Calculated properties

[DFT (PBEsol)] Pb₄SnS₄Te (I4mm, tetragonal): mean electron mass = 0.17 m_e
[MS1] CaLu₂O₄ (Fd3̄m, cubic): mean electron mass = 0.40 m_e
[DFT (r2SCAN)] LiHg2TlTe4 (P1) (remark: doubtful: the gap is so narrow that the bands may be inverted): mean electron mass = 0.04 m_e
[DFT (PBEsol)] AlGeTaO₆ (P4₂nm, tetragonal): mean electron mass = 0.70 m_e
[MVS] Na₂PbSiSe₄ (I4̄2m, tetragonal): mean electron mass = 0.50 m_e
[DFT (PBEsol)] Cs₂NiF₅ (P4/mmm, tetragonal) (remark: doubtful): mean electron mass = 6.39 m_e
[N12] Cs₃KRb₂O₆ (Imm2, orthorhombic), (001) in-plane biaxial strain of +2.4%, no out-of-plane cell relaxation: mean electron mass = 0.69 m_e
[SCAN] ordered Hf₀.₅Ti₀.₅NiSi (R3m, rhombohedral): mean electron mass = 0.77 m_e
[mBJ] MgB2GeN4 (I-42m): mean electron mass = 0.64 m_e
[DFT (r2SCAN)] ordered Mg₀.₇₅Zn₀.₂₅O (Cmmm, orthorhombic), at the lattice parameters of Mg₃MnO₄: mean electron mass = 0.32 m_e
[optPBE-vdW] Na₂ScSbSe₂S₂ (P2/m, monoclinic) (remark: doubtful): mean electron mass = 0.82 m_e
[DFT (PBEsol)] AgReO₄ (silver perrhenate) (I4₁cd, tetragonal) (remark: doubtful: two programs disagree under PBEsol): mean electron mass = 2.73 m_e
[DFT (PBEsol)] BaScLiSSe₂ (Cmcm, orthorhombic): mean electron mass = 0.47 m_e
[r²SCAN+rVV10] GeH₃Cl (chlorogermane) (Cmc2₁, orthorhombic), at the lattice parameters of SiH₃Cl: mean electron mass = 0.58 m_e
[DFT (r2SCAN)] ordered ZnS₀.₄Se₀.₂Te₀.₄ (Cm, monoclinic): mean electron mass = 0.15 m_e
[GLLB-SC] K2NiF4-type strontium orthotitanate, uniaxial strain ε = +3% along [110] (remark: doubtful): mean electron mass = 0.80 m_e
[DFT (PBEsol)] BaCdNH (P6₃mc, hexagonal): mean electron mass = 0.24 m_e
[DFT (r2SCAN)] ordered Hf₀.₅Zr₀.₅Mo₂O₈ (C2/m, monoclinic) (remark: doubtful): mean electron mass = 0.98 m_e
[mTASK] CsO2Cl (Cmcm), +1.5% biaxial strain in the (100) plane (remark: doubtful: the result may have an error that comes from the set-up or the analysis): mean electron mass = 1.26 m_e
[rVV10] ZrPtS₄ (P2/m, monoclinic), uniaxial strain ε = -0.5% along [001]: mean electron mass = 0.43 m_e
[HSE06+D3] As2O3 (R3m), -3% uniaxial strain along [1-100], other dimensions held: mean electron mass = 1.26 m_e
[rVV10] CH7N7O4 (Pc), +0.75% biaxial strain in the (001) plane (remark: doubtful): mean electron mass = 6.38 m_e
[EV93] Mg₂ZrGeN₄ (P2/m, monoclinic): mean electron mass = 0.17 m_e
[DFT (PBEsol)] ordered MgW₀.₅Mo₀.₅N₂ (P6̄m2, hexagonal): mean electron mass = 0.60 m_e